Computed values

Calculations on tetragonal GeSiO4 (I-4, tetragonal) with r2SCAN, of the electrons alone, at long wavelengths yield a birefringence of 0.009 and an optical index n of 1.541. Calculations on NaNbO3 (R-3) with r2SCANh, of the electrons alone, at long wavelengths yield a birefringence of 0.363 and an optical index n of 1.896. With r2SCAN, of the electrons alone, at long wavelengths, we obtain for triclinic Sm2Zr3O9 (P-1, triclinic) a birefringence of 0.042 and an optical index n of 2.151. Calculations on 27R-SiC (R3m) with r2SCAN, of the electrons alone, at long wavelengths yield a birefringence of 0.046 and an optical index n of 2.572. Measurements on SiC (hexagonal (synthetic moissanite), P63mc) find a size of the birefringence of 0.043 (single crystal, at 589 nm). Measurements on SiC (moissanite, P63mc) find a refractive index of 2.69 (single crystal). With HSEsol, of the electrons alone, at long wavelengths, we obtain for rhombohedral MgHgS2 (R-3m, rhombohedral) a birefringence of 0.742 and an optical index n of 2.275. With r2SCAN, of the electrons alone, at long wavelengths, we obtain for orthorhombic Cs3PO4 (Pnma, orthorhombic) a birefringence of 0.011 and an optical index n of 1.644. Calculations on pyrite-type MgTe2 with HSEsol, of the electrons alone, at long wavelengths yield a birefringence of 0.000 and an optical index n of 2.927. With r2SCANh, of the electrons alone, at long wavelengths, we obtain for La2GaN3 (C2/c) a birefringence of 0.144 and an optical index n of 2.674. Calculations on Gd5Sc3O12 (P1) with HSE06, on the structure from r2SCAN, of the electrons alone, at long wavelengths yield a birefringence of 0.026 and an optical index n of 1.956. Calculations on tetragonal LiBa4IrW2O12 (P4/mmm, tetragonal) with r2SCAN+U, of the electrons alone, at long wavelengths yield a birefringence of 0.038 and an optical index n of 2.355. Calculations on TiO2 (P-31m) with HSE06, of the electrons alone, at long wavelengths yield a birefringence of 0.152 and an optical index n of 2.467. In experiments on TiO2 (anatase, I41/amd), the refractive index is 2.52 (powder, pigment). In experiments on TiO2 (phase not stated), the size of the birefringence is 0.287 (single crystal). With r2SCAN, of the electrons alone, at long wavelengths, we obtain for rhombohedral NaVO3 (R3c, rhombohedral) a birefringence of 0.325 and an optical index n of 2.263. As measured, NaVO3 (β, metamunirite, Pnma) has a refractive index of 1.78 (at 589 nm, least principal value).